First-principles data

ωB97M-V//r2SCAN+rVV10 predicts that HfCl4 adsorbed on α-cristobalite SiO2(101) slab terminated with OCH3 at 4.9 groups/nm² (1.63 nm² cell) (remark: not checked against measurements) has an energy of molecular adsorption, with negative values meaning bound of -1.22 eV.